N12 predicts that the Ni8Sn2Sb(001) surface [Immm, no. 71] (10.9-Å-thick slab) has a DOS within ~0.2 eV of E_F of 0.727 states/eV per atom. HSE06 predicts that the (100) surface of Ir3Cu4Al3 [P2/m] (11.3 Å film) has a DOS within ~0.2 eV of E_F of 0.309 states/eV per atom. r2SCAN+rVV10 gives the CrTiZrN3(110) surface [I4mm, no. 107] (8.7-Å-thick slab) a DOS within ~0.2 eV of E_F of 0.270 states/eV per atom, a spin polarization near the Fermi level of -29.83 % and a largest local magnetic moment (spin contribution) of 3.034 Bohr magnetons. r2SCAN gives the Rh4NiZn(010) surface [C2/m, no. 12] (3.9-Å-thick slab) (remark: doubtful) a DOS within ~0.2 eV of E_F of 1.261 states/eV per atom.